Calculated properties

When Hf4Fe3Zn (P4/mmm) is calculated with LDA, the calculated bandgap energy is 0.00 eV.
We ran HSE06 on YScIn2N4 (I-4m2) (on the lattice of YScGa2N4) and found that its calculated bandgap energy is 2.55 eV.
We ran r²SCAN on Sc5Pt4Li (P4/mmm) (-2.4% biaxial strain in the (001) plane) and found that its calculated bandgap energy is 0.00 eV.
We ran HSEsol on Mo2Co (I4/mcm) (-2.25% uniaxial strain along [110]) and found that its calculated bandgap energy is 0.00 eV.
We ran HSE06+D3(BJ) on SeOCl2 (P2_1/m) (at 0.5 GPa) and found that its calculated bandgap energy is 3.91 eV.
When HfTi2Mo2N5 (R3m) is calculated with PBEsol, the calculated bandgap energy is 0.00 eV.
When α-V2O5 (Pmmn) (+1.5% shear strain between [010] and [001]) is calculated with revPBE0, the calculated bandgap energy is 4.02 eV. As measured, unstrained V2O5 (Pmmn) has a band gap of 2.2 eV (indirect).
We ran LDA on C6H10N4O (P-1) (at 1 GPa) and found that its calculated bandgap energy is 3.73 eV.
When Ni3O4 (Cmmm) (-1.5% biaxial strain in the (001) plane) is calculated with MS-PBEl, the calculated bandgap energy is 0.00 eV.
When Ti5Mo4Al (P4/mmm) is calculated with HSE06, the calculated bandgap energy is 0.00 eV.
We ran HSE06 on LaLi2BiS4 (P2/m) and found that its calculated bandgap energy is 2.40 eV.
We ran MS1 on Tl4S5Te (I4/m) and found that its calculated bandgap energy is 0.00 eV.
When Tl5HF4 (C2/m) is calculated with HSE06, the calculated bandgap energy is 1.48 eV.
When C14H8AuBi6O2 (P-1) (at 3 GPa) is calculated with rVV10, the calculated bandgap energy is 0.00 eV.
We ran WC on HfMn3Ga8 (P3m1) (at 3 GPa) and found that its calculated bandgap energy is 0.00 eV.
When Cd3AsCl2Br (Pm) is calculated with HSE06, the calculated bandgap energy is 1.64 eV.
We ran PBEsol0 on In2AlGaSe6 (P1) (+0.75% uniaxial strain along [001]) and found that its calculated bandgap energy is 2.55 eV.
We ran TPSSh on Sr4PbS5 (I4/m) and found that its calculated bandgap energy is 3.00 eV.
We ran PBEsol+DMFT on FeMn (Pm-3m) and found that its calculated bandgap energy is 0.00 eV.
We ran LDA on Ge2Si5C (P3m1) (at 12 GPa) and found that its calculated bandgap energy is 0.00 eV.
We ran LDA on BaSBr (Immm) and found that its calculated bandgap energy is 2.21 eV.
When NbTe3 (Cmcm) is calculated with HISS+SOC, the calculated bandgap energy is 0.00 eV.
When Zr12Cu3Ni (I4/mmm) is calculated with r2SCAN+rVV10, the calculated bandgap energy is 0.00 eV.
We ran SCAN on TaNbCo3Al3 (P4mm) and found that its calculated bandgap energy is 0.00 eV.